compound, space group, system, method, result, experiment
LaLu(PO4)2, I-4m2, (100) slab, r2SCAN, surface energy σ 0.63 J/m², -
zinc blende gallium monoarsenide, F-43m, -, r2SCANh, enthalpy of formation -0.48 eV per atom, formation enthalpy -72 kJ/mol (cubic)
ScSeS, C2/m, -, HSE06, calculated E_g 1.81 eV, -
FeB-type zirconium monogermanide, -, -, r2SCAN+rVV10, magnetic moment per atom 0.00 μB/atom, -